Simulation summary

tetragonal La2RhIrB2N2 [P-4m2]; r²SCAN; absolute value of the nuclear quadrupole coupling constant of boron 1.34 MHz; frequency of the uppermost B NQR line 0.675 MHz
Zr5Co2Au [I4/mcm]; r²SCAN; absolute value of the nuclear quadrupole coupling constant of gold 55.6 MHz; frequency of the uppermost Au NQR line 27.8 MHz
tetragonal BaIr2Zn2B [P4/mmm]; r²SCAN; absolute value of the nuclear quadrupole coupling constant of iridium 466 MHz; frequency of the uppermost Ir NQR line 244 MHz
monoclinic CoIrS4 [P2_1/c]; r²SCAN; absolute value of the nuclear quadrupole coupling constant of iridium 128 MHz; frequency of the uppermost Ir NQR line 66.2 MHz
TlAgHgBr4 [P21/m]; r2SCAN+rVV10; absolute value of the nuclear quadrupole coupling constant of mercury 308 MHz; frequency of the uppermost Hg NQR line 168 MHz
tetragonal Ni2Au2In [P4/mbm]; r²SCAN; absolute value of the nuclear quadrupole coupling constant of gold 246 MHz; frequency of the uppermost Au NQR line 129 MHz
Ba6NiPd [P-31c]; r²SCAN; absolute value of the nuclear quadrupole coupling constant of nickel 2.62 MHz; frequency of the uppermost Ni NQR line 1.31 MHz
orthorhombic Zr2CoIr [Amm2]; r²SCAN; absolute value of the nuclear quadrupole coupling constant of iridium 469 MHz; frequency of the uppermost Ir NQR line 242 MHz
rhombohedral BiIrS2 [R-3m]; r²SCAN; absolute value of the nuclear quadrupole coupling constant of iridium 274 MHz; frequency of the uppermost Ir NQR line 137 MHz; V_zz at the S nucleus 0.29 ×10²¹ V/m²; absolute value of the nuclear quadrupole coupling constant of sulfur 0.493 MHz; frequency of the uppermost S NQR line 0.247 MHz
orthorhombic Na2HgPb [Cmcm]; r²SCAN; absolute value of the nuclear quadrupole coupling constant of mercury 392 MHz; frequency of the uppermost Hg NQR line 198 MHz
orthorhombic MgAg3Au [Cmcm]; r²SCAN; absolute value of the nuclear quadrupole coupling constant of gold 151 MHz; frequency of the uppermost Au NQR line 75.8 MHz
tetragonal Ca2Pt3AuZn4 [P-4m2]; r²SCAN; absolute value of the nuclear quadrupole coupling constant of gold 280 MHz; frequency of the uppermost Au NQR line 140 MHz